{"formula": "Cs2SrTe2O8", "sg": "#166", "xc": "DFT-LDA", "remark": "doubtful: it includes the strain energy of another functional's geometry", "enthalpy of formation [eV atom⁻¹]": -1.69}
{"formula": "Ti4FeRh", "sg": "P4/mmm", "xc": "LAK", "remark": "doubtful: it includes the strain energy of another functional's geometry", "enthalpy of formation [eV atom⁻¹]": -0.27}
{"formula": "CdWN2", "sg": "P63/mmc", "xc": "GGA-PBEsol", "enthalpy of formation [eV atom⁻¹]": -0.18}
{"formula": "SrCaHf2O6", "sg": "#123", "xc": "MS2", "enthalpy of formation [eV atom⁻¹]": -3.47}
{"formula": "Hf2AuNiCu2In2", "sg": "#115", "xc": "SevenNet-l3i5 (machine-learned potential)", "enthalpy of formation [eV atom⁻¹]": -0.32}
{"formula": "HfAg8", "sg": "#139", "xc": "r2SCAN-L", "enthalpy of formation [eV atom⁻¹]": 0.09}
{"formula": "Ag4CuIn", "sg": "F-43m", "xc": "MS-PBEl", "remark": "doubtful: it includes the strain energy of another functional's geometry", "enthalpy of formation [eV atom⁻¹]": 0.22}
{"formula": "RhCu7", "sg": "#225", "xc": "HSE", "enthalpy of formation [eV atom⁻¹]": -0.01}
{"formula": "In5Sn3", "sg": "P4/mmm", "xc": "optB88-vdW", "enthalpy of formation [eV atom⁻¹]": 0.04}
{"formula": "MgZrCo2", "sg": "#225", "xc": "r²SCAN", "enthalpy of formation [eV atom⁻¹]": -0.10}
{"formula": "Cd4Sb2Se", "sg": "#139", "xc": "r²SCAN", "enthalpy of formation [eV atom⁻¹]": 0.08}
{"formula": "Pd6AlBi", "sg": "#38", "xc": "DFT-LDA", "remark": "doubtful: it includes the strain energy of another functional's geometry", "enthalpy of formation [eV atom⁻¹]": -0.45}